LaInGa (P-6m2), on the lattice of LaHgGa
functional: rSCAN
density of electronic states g(E) within roughly 0.2 eV on either side of the Fermi level: 0.494 states/eV per atom
mean magnitude of the group velocity on the Fermi surface: 5.488 10⁵ m/s